- Sc2GaAl2N5 in R-3m: DFT-PBEsol directionally averaged hole effective mass (harmonic mean) 0.595 m₀, G_VRH 162.5 GPa, VRH Young's modulus 394.9 GPa, elastic constant C11 471.7 GPa, elastic constant C12 126.6 GPa